PBEsol run on RuNiGeSi in P2_1, no. 4, (100) surface, 13.9 Å thick film finished: electronic DOS in a window of about ±0.2 eV centered on the Fermi energy = 0.466 states/eV per atom
HSE06 run on Hf3Ru2Pd, (101) thin film, slab thickness ca. 12 Å, Miller indices {310} referred to the underlying cubic lattice finished: electronic DOS in a window of about ±0.2 eV centered on the Fermi energy = 0.468 states/eV per atom
HSE06 run on LaCrAs2 in R-3m, no. 166 finished: electronic DOS in a window of about ±0.2 eV centered on the Fermi energy = 0.068 states/eV per atom, spin polarization near the Fermi level = -28.37 %, largest on-site spin moment = 3.390 Bohr magnetons
HSE06 run on ScGe3 in Cmcm, no. 63 finished: electronic DOS in a window of about ±0.2 eV centered on the Fermi energy = 0.283 states/eV per atom
v2-sregTM run on CaLaPd4Ga2, (11-20) thin film, thickness ≈ 9 Å finished: electronic DOS in a window of about ±0.2 eV centered on the Fermi energy = 0.568 states/eV per atom
PBEsol run on W3Ag in Immm, no. 71, (010) surface, 4.4 Å thick film (remark: doubtful) finished: electronic DOS in a window of about ±0.2 eV centered on the Fermi energy = 0.847 states/eV per atom
LDA run on CaF2-type PtAl2, (311) surface, 14.2 Å thick film finished: electronic DOS in a window of about ±0.2 eV centered on the Fermi energy = 0.436 states/eV per atom
r2SCAN run on Sc2PdCu2 in I4/mmm, no. 139, (101) surface, 9.6 Å thick film finished: electronic DOS in a window of about ±0.2 eV centered on the Fermi energy = 0.664 states/eV per atom
PBEsol run on Fe3N2 in Pnma, (001) surface, 16.5 Å film finished: electronic DOS in a window of about ±0.2 eV centered on the Fermi energy = 0.794 states/eV per atom, spin polarization near the Fermi level = -28.86 %, largest on-site spin moment = 2.041 Bohr magnetons
HISS run on Ir3PtGa4 in P4/mmm, no. 123, (110) surface, 4.1 Å thick film (remark: doubtful) finished: electronic DOS in a window of about ±0.2 eV centered on the Fermi energy = 0.400 states/eV per atom
r2SCAN run on VRh8 in I4/mmm, no. 139 finished: electronic DOS in a window of about ±0.2 eV centered on the Fermi energy = 1.029 states/eV per atom
MGGAC run on FeIr2 in P-3m1 finished: electronic DOS in a window of about ±0.2 eV centered on the Fermi energy = 0.875 states/eV per atom, mean Fermi speed = 4.628 10⁵ m/s, spin polarization near the Fermi level = -16.12 %, largest on-site spin moment = 3.109 Bohr magnetons
EV93 run on SrCu2Sn in P6_3/mmc, no. 194, (10-10) surface, 7.6 Å thick film (remark: doubtful) finished: electronic DOS in a window of about ±0.2 eV centered on the Fermi energy = 0.584 states/eV per atom
HSEsol run on Cu2Zn3 in Fdd2, no. 43, (100) surface, 4.3 Å thick film (remark: doubtful) finished: electronic DOS in a window of about ±0.2 eV centered on the Fermi energy = 0.254 states/eV per atom
WC run on Mn2Pd3Au6 in C2/m, (001) surface, 9.8 Å film finished: electronic DOS in a window of about ±0.2 eV centered on the Fermi energy = 0.366 states/eV per atom, spin polarization near the Fermi level = -12.10 %, largest on-site spin moment = 4.273 Bohr magnetons
PBEsol run on CeCuOS in P4/nmm, no. 129 finished: electronic DOS in a window of about ±0.2 eV centered on the Fermi energy = 1.540 states/eV per atom, spin polarization near the Fermi level = 95.05 %, largest on-site spin moment = 0.778 Bohr magnetons
r2SCAN run on MgZrCo in Cmcm, no. 63, (001) surface, 11.9 Å thick film finished: electronic DOS in a window of about ±0.2 eV centered on the Fermi energy = 0.826 states/eV per atom
LDA run on Cu2InSn in Pmmn, no. 59, (100) surface, 4.1 Å thick film (remark: doubtful) finished: electronic DOS in a window of about ±0.2 eV centered on the Fermi energy = 0.571 states/eV per atom
MVS run on HfGaAl in P4/nmm, no. 129, (001) surface, 20.9 Å thick film finished: electronic DOS in a window of about ±0.2 eV centered on the Fermi energy = 0.392 states/eV per atom
r2SCAN run on Pt3Ni4 in R3m, no. 160 finished: electronic DOS in a window of about ±0.2 eV centered on the Fermi energy = 0.753 states/eV per atom, spin polarization near the Fermi level = -54.22 %, largest on-site spin moment = 1.081 Bohr magnetons
r2SCAN run on ordered Ga0.4Al0.6 in R-3m, no. 166, (10-11) surface, 5.0 Å thick film (remark: doubtful) finished: electronic DOS in a window of about ±0.2 eV centered on the Fermi energy = 0.337 states/eV per atom
r2SCAN run on Rh5Ge2Si in Pbam, (100) surface, 5.4 Å film finished: electronic DOS in a window of about ±0.2 eV centered on the Fermi energy = 0.843 states/eV per atom
PBEsol run on MgMo4Ir5 in P4/mmm, (110) surface, 7.8 Å film (remark: doubtful) finished: electronic DOS in a window of about ±0.2 eV centered on the Fermi energy = 0.906 states/eV per atom
MS-PBEl run on La5Ir2Zn5 in C2/m, no. 12, (100) surface, 5.7 Å thick film finished: electronic DOS in a window of about ±0.2 eV centered on the Fermi energy = 0.714 states/eV per atom